{"formula": "cubic boron arsenide", "sg": "F-43m", "case": "point defect O_i, uncharged defects at 1E20/cm3, 300 K, relaxation-time approx.", "xc": "r2SCAN + T-matrix and Boltzmann transport", "remark": "this method missed its lab check; rough, as an atom is too loosely held to be harmonic", "phonon frequency (below which 50% of the heat is carried) [THz]": 3.7, "phonon mean free path (below which 50% of the heat is carried) [nm]": 310}
{"formula": "BN", "sg": "F-43m", "case": "F on N's site, neutral, 1e20 defects/cm³, 300 K, relaxation-time approximation", "xc": "PBEsol (partly with r2SCAN force constants) + T-matrix and Boltzmann transport", "remark": "the same calculation in r2SCAN missed its lab check; from a small supercell, whose images affect the defect strongly; rough, as a distortion around the defect is nearly unstable", "phonon frequency (below which 50% of the heat is carried) [THz]": 8.7, "phonon mean free path (below which 50% of the heat is carried) [nm]": 200}
{"formula": "diamond-cubic germanium", "sg": "Fd-3m", "case": "point defect Zn_i, uncharged defects at 1E20/cm3, 300 K, relaxation-time approx.", "xc": "PBEsol (partly with r2SCAN force constants) + T-matrix and Boltzmann transport", "remark": "the same calculation in r2SCAN missed its lab check; from a small supercell, whose images affect the defect strongly; the host's gap nearly or wholly closes in this functional; sensitive to a small gap between the defect's levels", "phonon frequency (below which 50% of the heat is carried) [THz]": 0.92, "phonon mean free path (below which 50% of the heat is carried) [nm]": 920}
{"formula": "zinc blende silicon carbide", "case": "point defect P_C, BTE-RTA, T = 300 K, q = +1, n_def = 1e20 cm⁻³, carrier-phonon scattering not included", "xc": "PBEsol (partly with r2SCAN force constants) + T-matrix and Boltzmann transport", "remark": "the same calculation in r2SCAN missed its lab check on dopants that give free carriers; the defect's scattering is probably a little low; may not be converged in the phonon mesh", "phonon frequency (below which 50% of the heat is carried) [THz]": 3.9, "phonon mean free path (below which 50% of the heat is carried) [nm]": 890}